First-principles data

Formula  Symmetry  Case  Method  Remark  Formation energy [eV]
Pd2Ge  I4/mmm  V_Ge× center, supercell of 24 atoms, under palladium-rich conditions  GGA-PBEsol  -  0.99
NiCdF6  R-3  Ni_i× center, 32-atom cell, chemical potentials of the pure elements  LDA  -  -1.24
In3GaS4Te2  Cm  neutral In vacancy (site 3 of 3), 30-atom cell, from the pure elements  HSE  doubtful: it includes the strain energy of another functional's geometry  2.67
PdSeO3  -  V_Se× center in a sheet, 40-atom cell, chemical potentials of the pure elements  r2SCAN+rVV10  -  3.31
MgY3Co8  R3m  neutral Y vacancy (next to 12 Co and 4 Y), 36-atom cell, from the pure elements  r²SCAN  -  0.86
SrMg6Zn4  P-6m2  V_Zn× center (9-fold site), 33-atom cell, chemical potentials of the pure elements  GGA-PBEsol  -  0.71
ScPt12Sn3  P4/mmm  V_Pt× center (site 5 of 5), 32-atom cell, chemical potentials of the pure elements  PET-OMat-S (machine-learned potential)  -  0.56
Al7P3As4  R3m  V_As× center (site 4 of 4), 42-atom cell, chemical potentials of the pure elements  SevenNet-0+D3(BJ) (machine-learned potential)  -  3.15
Cs2Mn3Te4  Ibam  neutral Cs vacancy, 36-atom cell, from the pure elements  AM05  not the ground state; doubtful: it includes the strain energy of another functional's geometry  2.53
Zr6Ti12O  R-3m  neutral Zr vacancy, 38-atom cell, from the pure elements  PET-OMAD-S (machine-learned potential)  -  2.08
HfTaPd6  P63/mmc  neutral Hf vacancy, 48-atom cell, from the pure elements  GGA-PBEsol  -  2.57
ScHf3Ir12  P4/mmm  V_Hf× center (site 2 of 2), 32-atom cell, chemical potentials of the pure elements  HSE  doubtful: it includes the strain energy of another functional's geometry  6.89
Ba2AgZn4Ge3  P-4m2  neutral Zn vacancy (site 1 of 3), 40-atom cell, from the pure elements  rev-vdW-DF2  doubtful: it includes the strain energy of another functional's geometry  0.79
InGaAl3P5  P1  V_Ga× center, 40-atom cell, chemical potentials of the pure elements  AM05  doubtful: it includes the strain energy of another functional's geometry  4.60
HfPtS2Se2  P-3m1  neutral Pt-on-Se antisite, 24-atom cell, from the pure elements  rev-vdW-DF2  -  1.63
Ir3Zn  P-6m2  V_Zn× center, supercell of 36 atoms, under iridium-rich conditions  SOGGA  doubtful: it includes the strain energy of another functional's geometry  1.89